| Compound | Symmetry | System | Method | Remark | Result |
|---|---|---|---|---|---|
| 15R-SiC | - | +1.6% biaxial strain in (11-20), no Poisson relaxation | r2SCAN | - | minimum optical phonon frequency ω_min at the Γ point (imaginary modes negative) 168.5 1/cm |
| rhombohedral Ta2Ti3Mn | R-3m | - | HSEsol | - | minimum optical phonon frequency ω_min at the Γ point (imaginary modes negative) 135.3 1/cm |
| monoclinic ordered In0.5Ga0.5S0.25Se0.75 | Pm | -2% equibiaxial strain in (001) | rVV10 | - | minimum optical phonon frequency ω_min at the Γ point (imaginary modes negative) 45.42 1/cm |
| open-framework Si (Si24) | Cmcm | +1% equibiaxial strain in (010) | SevenNet-0 (machine-learned potential) | - | minimum optical phonon frequency ω_min at the Γ point (imaginary modes negative) 54.33 1/cm |
| RbLiGeF6 | P312 | +3.6% shear strain between [0001] and [1-100] | PBEsol | - | minimum optical phonon frequency ω_min at the Γ point (imaginary modes negative) 56.89 1/cm; average ε∞ 1.938; directionally averaged long-wavelength refractive index 1.392 |
| tetragonal ordered In0.2Ga0.8P0.4Sb0.6 | I-4m2 | - | MACE-MPA-0 (machine-learned potential) | - | minimum optical phonon frequency ω_min at the Γ point (imaginary modes negative) 48.80 1/cm |
| orthorhombic BaNiO2 | Cmcm | - | rigid-ion Morse (force field) | doubtful: it relaxed to a cell whose proportions differ from the given one's by over 8% | minimum optical phonon frequency ω_min at the Γ point (imaginary modes negative) 52.64 1/cm |
| NiAs-type ScTe | - | +2% biaxial strain in (11-20), no Poisson relaxation | HSE06 | - | minimum optical phonon frequency ω_min at the Γ point (imaginary modes negative) 113.2 1/cm |
| KLi2VO4 | I-42m | - | AM05 | - | minimum optical phonon frequency ω_min at the Γ point (imaginary modes negative) 151.4 1/cm |
| cubic CsPN2 | Fd-3m | - | MACE-MPA-0 (machine-learned potential) | - | minimum optical phonon frequency ω_min at the Γ point (imaginary modes negative) 136.3 1/cm |
| WGe2 | I4/mmm | +2% biaxial strain in the (001) plane | HSE06 | - | minimum optical phonon frequency ω_min at the Γ point (imaginary modes negative) 147.3 1/cm |
| orthorhombic TiIr2 | Cmmm | - | HSE06 | - | minimum optical phonon frequency ω_min at the Γ point (imaginary modes negative) 86.37 1/cm |
| Hg3ZnS4 | Amm2 | at 2 GPa | PBEsol | - | minimum optical phonon frequency ω_min at the Γ point (imaginary modes negative) 13.01 1/cm |
| rhombohedral Ge2Bi2Se5 | R3m | - | rVV10 | - | minimum optical phonon frequency ω_min at the Γ point (imaginary modes negative) 23.37 1/cm |
| trigonal ZnO | P3m1 | - | HSE06 | - | minimum optical phonon frequency ω_min at the Γ point (imaginary modes negative) 60.37 1/cm |
| tetragonal LaPt2In2B | P4/mmm | - | PET-OMat-S (machine-learned potential) | - | minimum optical phonon frequency ω_min at the Γ point (imaginary modes negative) -82.59 1/cm |
| rhombohedral Pb3Sn2S3Se2 | R3m | under 0.5 GPa pressure | r2SCAN | - | minimum optical phonon frequency ω_min at the Γ point (imaginary modes negative) -26.62 1/cm |
| orthorhombic NbWV2Si4 | Pmm2 | - | PET-MAD-S 1.6 (machine-learned potential) | doubtful: it relaxed to a cell whose proportions differ from the given one's by over 8% | minimum optical phonon frequency ω_min at the Γ point (imaginary modes negative) 122.8 1/cm |
| cubic Be3ZnSe4 | P-43m | under 7.5 GPa pressure | r2SCAN | - | minimum optical phonon frequency ω_min at the Γ point (imaginary modes negative) 103.5 1/cm |
| Na2SrO2 | P-3m1 | - | PBEsol | - | minimum optical phonon frequency ω_min at the Γ point (imaginary modes negative) 133.7 1/cm; average lattice thermal conductivity at room temperature 4.208 W m-1 K-1; in-plane (⊥ c) lattice thermal conductivity at room temperature 4.678 W m-1 K-1; lattice thermal conductivity parallel to c (300 K) 3.268 W m-1 K-1; direction-averaged lattice contribution to the thermal conductivity at room temperature with every element isotopically pure 4.213 W m-1 K-1 |
| tetragonal Co2NiCdN | P4/mmm | lattice fixed to that of Co2NiZnN | r2SCAN | - | minimum optical phonon frequency ω_min at the Γ point (imaginary modes negative) 157.9 1/cm |
| rhombohedral CaMnF6 | R-3 | - | SevenNet-l3i5 (machine-learned potential) | - | minimum optical phonon frequency ω_min at the Γ point (imaginary modes negative) 45.15 1/cm |
| monoclinic ordered Hf0.5Ti0.5O3 | Pm | - | r²SCAN+D3(BJ) | - | minimum optical phonon frequency ω_min at the Γ point (imaginary modes negative) 140.8 1/cm |
| trigonal ordered In0.5Ga0.5N | P3m1 | ε_[0001] = -2%, uniaxial | r2SCAN | - | minimum optical phonon frequency ω_min at the Γ point (imaginary modes negative) 108.3 1/cm |